DFT results

Compound & Space group & Functional & Formation energy from the elements [eV/atom] \\
\hline
In2Mo3O12 & Pbcn & PBE0 & -1.91 \\
LiTiS2 & #160 & DFT-LDA & -1.52 \\
Na4Ni5O10 & P-1 & r2SCAN+U & -1.28 \\
RhSbTe & #198 & r2SCAN+D4 & -0.57 \\
Ag2HgGeTe3S & #8 & r2SCAN+rVV10 & -0.12 \\
Zn3Mo2O9 & P21/m & HSEsol & -1.82 \\
CaIrO3 & #62 & r²SCAN & -1.86 \\
BaCuSi & #198 & rev-vdW-DF2 & -0.35 \\
CoPtAsO6 & #163 & r2SCAN+U & -1.09 \\
KNa2P & #59 & r2SCAN+rVV10 & -0.42 \\
ZnPtO3 & #148 & r2SCAN+rVV10 & -1.05 \\
SnGe2Si & #115 & r²SCAN & 0.07 \\
Ba6AgO2 & C2/c & HSE & -1.18 \\
Li3TaO4 & P2/c & r²SCAN & -2.71 \\
CaLu2O4 & #63 & PBE0 & -3.45 \\
Y2N & #164 & vdW-DF-cx & -1.20 \\